formula	symmetry	theory	heat of formation [eV atom⁻¹]	measured
Rb$_{2}$LiIrF$_{6}$	Fm$\bar{3}$m, #225	r2SCAN meta-GGA	-2.56	-
RbS$_{2}$AtO$_{8}$	C2/m, #12	r2SCAN meta-GGA	-1.35	-
YMg$_{2}$CBi	P4/mmm, #123	r2SCAN meta-GGA	-0.42	-
K$_{2}$CdZrSe$_{4}$	P2/m, #10	r2SCAN+rVV10	-1.36	-
MgHf$_{2}$Rh$_{4}$Sn	R$\bar{3}$m, #166	r2SCAN meta-GGA	-0.86	-
Sr3In2Cl8	C2/m	r2SCAN+rVV10	-2.23	-
BiPuO$_{4}$	I4$_{1}$/amd, #141	r2SCAN+U	-2.34	-
RhZn	Pm-3m	r2SCAN meta-GGA	-0.44	-
LaPt$_{2}$In$_{2}$	I4/mmm, #139	r2SCAN meta-GGA	-0.91	-
Rb3Ir2H9	P63/mmc	r2SCAN meta-GGA	-0.39	-
TiIr$_{2}$Pt	P4/mmm, #123	r2SCAN meta-GGA	-0.84	-
MgHfPd$_{2}$Ga$_{2}$	P$\bar{3}$m1, #164	r2SCAN meta-GGA	-0.62	-
Ca$_{2}$CuAu$_{3}$	Fmmm, #69	r2SCAN meta-GGA	-0.63	-
Sr$_{2}$CoCuN	P4/mmm, #123	r2SCAN meta-GGA	-0.31	-
Sb6O13	Imm2	r2SCAN meta-GGA	-1.41	Sb6O13 (Fd-3m): formation enthalpy = -2806.8 kJ/mol (298 K)
CaLa$_{2}$CoSn	P4/mmm, #123	r2SCAN meta-GGA	-0.36	-
Cd2PdPuO6	C2/m	r2SCAN meta-GGA	-1.68	-
ScPSe3S	P-1	r2SCAN+rVV10	-0.92	-
Cs3KCr2O8	P-3m1	r2SCAN meta-GGA	-2.16	-
K$_{2}$SrInCl$_{5}$	Cmc2$_{1}$, #36	r2SCAN+rVV10	-2.14	-
Ag$_{4}$TeS$_{4}$	I4/m, #87	r2SCAN meta-GGA	-0.01	-
PdPtZn	Cmcm, #63	r2SCAN meta-GGA	-0.46	-
Ra$_{3}$MnPaS$_{6}$	R$\bar{3}$c, #167	r2SCAN+rVV10	-2.06	-
ZrNbGa$_{6}$	P4/mmm, #123	r2SCAN meta-GGA	-0.43	-